DFT results

Q: What does DFT (r2SCAN) give for Cd₂Zn₂Mg₂S₄TeSe (space group Cm) (2/2 SL)?
A: The mean electron effective mass is 0.19 electron masses.

Q: What does DFT (PBEsol) give for CuAlBr4 (space group I-4)?
A: The mean electron effective mass is 0.33 electron masses.

Task: estimate the DFT (PBEsol) result for ordered KTa₀.₅Nb₀.₅O₃ (space group R3m) (2/2 SL).
Answer: mean electron effective mass 0.48 electron masses

Q: What does DFT (r2SCAN) give for SnPbCdZnK₂Rb₂ (space group Cm) (1/1 SL)?
A: The mean electron effective mass is 0.69 electron masses.

Task: estimate the DFT (PBEsol) result for LaYTa2O8 (space group P2) (1 + 1 superlattice).
Answer: mean electron effective mass 1.63 electron masses

Q: What does GLLB-SC give for ordered Mg₀.₂₅Cd₀.₂₅Zn₀.₂₅Hg₀.₂₅Se (space group Pmm2) (1/1 SL)?
A: The mean electron effective mass is 0.11 electron masses.

Q: What does DFT (PBEsol) give for Ir₂TaYSb₂ (space group Pmn2₁)?
A: The mean electron effective mass is 0.69 electron masses.

Q: What does GLLB-SC give for ordered Mg₀.₅Zn₀.₂₅Cd₀.₂₅S₀.₂₅Se₀.₇₅ (space group Cm) (2/2 SL)?
A: The mean electron effective mass is 0.17 electron masses.

Task: estimate the DFT (PBEsol) result for InScAg₂S₄ (space group P222₁) (2/2 SL).
Answer: mean electron effective mass 0.29 electron masses

Q: What does DFT (r2SCAN) give for BaCsSb (space group P4/nmm)?
A: The mean electron effective mass is 0.29 electron masses.

Task: estimate the DFT (r2SCAN) result for ordered InAl₀.₅Ga₀.₅Se₃ (space group R3m) (1/1 SL).
Answer: mean electron effective mass 0.16 electron masses

Q: What does DFT (PBEsol) give for AlIrBe₄ (space group F4̄3m)?
A: The mean electron effective mass is 0.21 electron masses.

Q: What does r2SCAN+D3(BJ) give for TiBrClI₂ (space group Cmmm) (1/1 SL) (remark: doubtful)?
A: The mean electron effective mass is 0.59 electron masses.

Q: What does MS0 give for ordered GaBiSe₀.₅S₀.₅ (space group P2/m) (2/2 SL)?
A: The mean electron effective mass is 0.27 electron masses.

Task: estimate the DFT (PBEsol) result for SnZrS₄ (space group I4̄).
Answer: mean electron effective mass 0.67 electron masses

Q: What does DFT (r2SCAN) give for KCsCAs₂ (space group C2/m) (2/2 SL) (remark: doubtful)?
A: The mean electron effective mass is 1.36 electron masses.

Task: estimate the DFT (r2SCAN) result for Li₂RbTlTeSe (space group Pmm2) (3/3 SL).
Answer: mean electron effective mass 0.46 electron masses

Q: What does DFT (r2SCAN) give for ordered Ba₀.₅Sr₀.₅InSnH (space group Pm) (1/1 SL)?
A: The mean electron effective mass is 0.24 electron masses.

Q: What does HSE06+D3 give for InSeH (space group Pm)?
A: The mean electron effective mass is 0.25 electron masses.

Task: estimate the DFT (r2SCAN) result for ordered Rb₀.₅K₀.₅HSO₃ (space group P1̄) (2/2 SL).
Answer: mean electron effective mass 1.48 electron masses

Task: estimate the DFT (r2SCAN) result for wurtzite-derived Zn₂PN₃.
Answer: mean electron effective mass 0.33 electron masses

Task: estimate the DFT (r2SCAN) result for BiMg₂Ba₂SbH₂ (space group P2₁/m) (2/2 SL) (remark: doubtful).
Answer: mean electron effective mass 0.44 electron masses

Task: estimate the DFT (PBEsol) result for ZnSnAsP (space group I212121) (1 + 1 superlattice).
Answer: mean electron effective mass 0.03 electron masses

Q: What does TM give for SnPb₃SeSTe₂ (space group Cm) (1/1 SL)?
A: The mean electron effective mass is 0.23 electron masses.